When trigonal S1 Se3 Ta1 W1 (space group No. 156) is calculated with LDA, the density of states within about 0.4 eV of the Fermi energy is 0.362 states/eV per atom.

We ran PBEsol on trigonal C1 N1 Ti1 W1 (space group No. 156) and found that its density of states within about 0.4 eV of the Fermi energy is 0.410 states/eV per atom, its spin polarization near the Fermi level is -3.10 % and its maximum spin magnetic moment on a single atom is 0.304 μB.

When hexagonal N2 W1 (space group No. 187) is calculated with r2SCAN, the isotropic shear modulus μ (Hill approximation) is 241.5 GPa, the isotropic Young's modulus in the Voigt–Reuss–Hill (VRH) scheme is 596.9 GPa, the C11 is 619.6 GPa, the C12 is 196.3 GPa, the C13 is 201.0 GPa and the C33 is 1034 GPa.

We ran PBEsol on ZrTiGe2Si2 (space group C2) and found that its lattice parameter a is 5.020 Å, its lattice constant b is 8.565 Å, its lattice parameter c is 5.080 Å, its ρ is 5.951 g/cm³, its average nearest-neighbour interatomic distance is 2.629 Å and its cell angle beta (conventional cell) is 119.5 degrees.

When the (11-20) face of trigonal Al2 Ni3 Ti1 (space group No. 164) (6.1 Å slab) is calculated with PBE, the E_vac − E_F is 4.31 eV.

We ran PET-OMat-S (machine-learned potential) on a neutral Ge vacancy defect (VGe) (site 3 of 4) in monoclinic ordered Si₀.₅Ge₀.₅ (space group No. 6) (32-site supercell, μ_Ge at the Ge-rich limit) and found that its ΔE_f is 2.91 eV.

When AlGa2As3 (space group Cmc21) is calculated with PBEsol, the average volume per atom is 23.0 A^3/atom.

When RhCu (space group P-6m2) is calculated with r²SCAN+rVV10, the total magnetic moment per atom is 0.31 μB per atom.

When the (0001) face of α-quartz SiO₂ (space group No. 154) (7.3 Å slab) is calculated with PBE (remark: doubtful: it includes the strain energy of another functional's geometry), the surface energy is 2.22 J/m2. In experiments on SiO2 (quartz, P3121), the mean surface energy is 0.78 J/m² (powder).

We ran LDA on the (110) face of tetragonal Al2 Cu1 Ni1 (space group No. 123) (8.3 Å slab) and found that its surface energy is 1.75 J/m2.

We ran GLLB-SC on a freestanding sheet of orthorhombic B1 N1 (space group No. 42) (3-layer stack) and found that its effective mass of electrons is 0.48 m₀.

When the (010) surface of InGaN2 (space group Pmc21) (11.7 Å film) is calculated with PW91, the EA is 4.39 eV.

When orthorhombic Ge2 Pd1 Pt1 (space group No. 31) is calculated with vdW-DF-cx, the density of states within about 0.4 eV of the Fermi energy is 0.281 states/eV per atom.

When the (11-20) face of hexagonal Mo1 N2 V1 (space group No. 194) (6.9 Å slab) is calculated with AM05, the E_vac − E_F is 3.93 eV.

We ran PBEsol on Ge3Si2C (space group Imm2) and found that its lattice parameter a is 3.619 Å, its lattice constant b is 3.721 Å and its lattice parameter c is 15.82 Å.

We ran AM05 on Ga substituting for Si in Cs2SiSe4 (space group P-1) (1 in 4) and found that its theoretical width of the largest electronic gap close to E_F is 1.658 eV and its theoretical E_gap (HOMO-LUMO) is 0.000 eV.